DFT-PBEsol predicts that a neutral vanadium antisite on the silicon site in Zr<sub>2</sub>VSi<sub>2</sub> (P4/mbm) (30-atom simulation cell, with respect to the elemental phases) has a formation energy of 3.51 eV.
DFT-r2SCAN predicts that a neutral strontium vacancy defect (VSr) (site 3 of 3) in Sr<sub>7</sub>Au<sub>3</sub> (P6<sub>3</sub>mc) (Sr-rich limit, 40-atom supercell) has a formation energy of 1.13 eV.
SevenNet-l3i5 (machine-learned potential) predicts that a neutral oxygen interstitial defect (O<sub>i</sub>) in ScIn<sub>2</sub>AlN<sub>4</sub> (R-3m) (32-atom simulation cell, with respect to the elemental phases) has a formation energy of -0.08 eV.
DFT-r2SCAN predicts that a neutral nitrogen vacancy defect (VN) (site 3 of 5) in Hf<sub>5</sub>TiCN<sub>5</sub> (Pm) (24-atom simulation cell, with respect to the elemental phases) (remark: doubtful) has a formation energy of 3.38 eV.
HSE06+D3(BJ) predicts that a neutral selenium vacancy defect (VSe) (site 1 of 4) in HfSn<sub>3</sub>S<sub>4</sub>Se<sub>4</sub> (P3m1) (36-atom simulation cell, with respect to the elemental phases) (remark: doubtful: it includes the strain energy of another functional's geometry) has a formation energy of 1.72 eV.
r²SCAN+D4 gives Naᵢ⁰ in elpasolite Cs₂NaSbCl₆ (vs. pure elements, 30 atoms/cell) (remark: doubtful: it includes the strain energy of another functional's geometry) a formation energy of -0.22 eV.
AM05 gives a neutral titanium vacancy defect (VTi) (next to 6 C) in Ti<sub>4</sub>C<sub>3</sub>N (Pm-3m) (32-atom simulation cell, with respect to the elemental phases) (remark: doubtful: it includes the strain energy of another functional's geometry) a formation energy of 8.45 eV.
DFT-PBEsol gives a neutral Sb vacancy in Ta2NbSb (P42/mmc) (32-atom cell, from the pure elements) a formation energy of 5.27 eV.
PET-OMat-S (machine-learned potential) predicts that a neutral nitrogen vacancy defect (VN) (next to 3 Hf and 3 Zr) in HfZrMoN<sub>3</sub> (P-6m2) (48-atom simulation cell, with respect to the elemental phases) has a formation energy of 3.32 eV.
r²SCAN+D4 predicts that a neutral oxygen vacancy defect (VO) (site 1 of 3) in BaSrSiO<sub>4</sub> (P2<sub>1</sub>/m) (28-atom simulation cell, with respect to the elemental phases) has a formation energy of 6.23 eV.
DFT-PBEsol gives a neutral La vacancy (16-fold site) in La4SbN2 (P21/m) (28-atom cell, from the pure elements) a formation energy of 2.20 eV.
DFT-PBEsol predicts that a neutral aluminum antisite on the lithium site (AlLi) (next to 8 Al, 2 Li and 2 Mg) in Li<sub>3</sub>MgAl<sub>4</sub> (P-4m2) (32-atom simulation cell, with respect to the elemental phases) (remark: doubtful: it relaxed to a cell whose proportions differ from the given one's by over 8%) has a formation energy of 0.63 eV.
DFT-r2SCAN gives a neutral carbon interstitial defect (C<sub>i</sub>) in W<sub>3</sub>GaAl<sub>3</sub>Ge<sub>2</sub> (C2) (27-atom simulation cell, with respect to the elemental phases) a formation energy of 2.23 eV.
PET-OMAD-S (machine-learned potential) gives a neutral tin antisite on the platinum site (SnPt) (site 2 of 2) in La<sub>5</sub>Pt<sub>2</sub>Sn (Fmmm) (32-atom simulation cell, with respect to the elemental phases) a formation energy of 0.95 eV.
DFT-PBEsol gives a neutral Se vacancy (site 6 of 6) in a sheet of SnPt3S2Se6 (36-atom cell, from the pure elements) a formation energy of 2.10 eV.
rSCAN gives a neutral carbon antisite on the silicon site (CSi) (site 6 of 10) in GeSi<sub>13</sub>C<sub>2</sub> (Cm) (32-atom simulation cell, with respect to the elemental phases) (remark: doubtful: it includes the strain energy of another functional's geometry) a formation energy of 1.15 eV.
DFT-r2SCAN gives a neutral phosphorus self-interstitial (P<sub>i</sub>) in Ga<sub>4</sub>Al<sub>3</sub>P<sub>3</sub>As<sub>4</sub> (R3m) (42-atom simulation cell, with respect to the elemental phases) a formation energy of 3.22 eV.
PET-MAD-S 1.6+D3(BJ) (machine-learned potential) gives a neutral selenium vacancy defect (VSe) (next to 3 Sn) in SnZnSe<sub>2</sub> (P6<sub>3</sub>mc) (32-atom simulation cell, with respect to the elemental phases) a formation energy of 2.06 eV.
DFT-HSE06 gives a neutral barium vacancy defect (Va<sub>Ba</sub>) in BaVO<sub>2</sub>H (P4/mmm) (30-atom simulation cell, with respect to the elemental phases) (remark: doubtful: it includes the strain energy of another functional's geometry) a formation energy of 6.25 eV.
SevenNet-0 (machine-learned potential) gives a neutral O vacancy (site 1 of 3) in Na3InP2O8 (C2/m) (42-atom cell, from the pure elements) a formation energy of 4.61 eV.
PET-OMat-S (machine-learned potential) gives a neutral arsenic antisite on the aluminum site (AsAl) (next to 3 As and 1 Sb) in Al<sub>6</sub>As<sub>5</sub>Sb (C222) (24-atom simulation cell, with respect to the elemental phases) a formation energy of 1.77 eV.
DFT-r2SCAN gives a neutral cobalt vacancy defect (VCo) (site 3 of 4) in TiTa<sub>2</sub>NbCo<sub>8</sub> (Pmm2) (24-atom simulation cell, with respect to the elemental phases) (remark: doubtful) a formation energy of 2.19 eV.
DFT-HSE06 gives a neutral Zn monovacancy (VZn) in Cu₂ZnGeS₃Te (Cm) (vs. pure elements, 32 atoms/cell) (remark: doubtful: it includes the strain energy of another functional's geometry) a formation energy of 2.68 eV.
PET-OMAD-S (machine-learned potential) predicts that a neutral Cu interstitial in In2Ga2S3Se3 (R3) (40-atom cell, from the pure elements) has a formation energy of 0.26 eV.
DFT-r2SCAN predicts that a neutral Si vacancy (4-fold site) in Ca2TaIr4Si3 (P-4m2) (30-atom cell, from the pure elements) has a formation energy of 2.78 eV.
SevenNet-0+D3(BJ) (machine-learned potential) predicts that a neutral gallium vacancy defect (VGa) in BiGaSe<sub>3</sub> (P-1) (30-atom simulation cell, with respect to the elemental phases) has a formation energy of 2.27 eV.
PET-OMat-S (machine-learned potential) gives a neutral zinc vacancy defect (VZn) (site 1 of 3) in MgAu<sub>6</sub>Zn<sub>5</sub> (C2/m) (24-atom simulation cell, with respect to the elemental phases) a formation energy of 0.55 eV.
DFT-PBEsol gives a neutral boron interstitial defect (B<sub>i</sub>) in Ti<sub>3</sub>Al (I4/mmm) (Ti-rich limit, 36-atom supercell) a formation energy of -0.01 eV.
r²SCAN+D3(BJ) gives a neutral gold vacancy defect (VAu) in BaMgAu<sub>2</sub>Ga (I-4m2) (25-atom simulation cell, with respect to the elemental phases) a formation energy of 1.56 eV.
DFT-PBEsol gives a neutral cobalt self-interstitial (Co<sub>i</sub>) in UCoGa<sub>5</sub> (P4/mmm) (28-atom simulation cell, with respect to the elemental phases) a formation energy of 0.77 eV.
DFT-PBEsol predicts that a neutral niobium vacancy defect (VNb) (site 4 of 5) in TaNb<sub>14</sub>Rh (P4/mmm) (32-atom simulation cell, with respect to the elemental phases) has a formation energy of 2.43 eV.
DFT-r2SCAN gives a neutral aluminum vacancy defect (VAl) (site 1 of 3) in Y<sub>2</sub>Pt<sub>3</sub>AuAl<sub>4</sub> (P-4m2) (30-atom simulation cell, with respect to the elemental phases) a formation energy of 2.59 eV.